compound & theory & remark & result \\
\hline
single Mo adatom on Cu(111) with In in a quarter of its top layer & transition-state theory on r2SCAN+rVV10 & not checked against measurements; functionals disagree on its spin; the added element's arrangement is assumed & adatom hop rate per path along the easy diffusion direction at 25 °C 36000 s⁻¹; adatom hop rate per path along the easy diffusion direction at 100 °C 1.3e+06 s⁻¹; adatom hop rate per path along the easy diffusion direction at 250 °C 7.5e+07 s⁻¹; adatom hop rate per path along the easy diffusion direction at 400 °C 7.2e+08 s⁻¹ \\
single Cu adatom on Ru(0001) with Ni in a quarter of its top layer & transition-state theory on RPBE with r2SCAN+rVV10's prefactor & not checked against measurements; the added element's arrangement is assumed & adatom hop rate per path along the easy diffusion direction at 25 °C 5e+10 s⁻¹ \\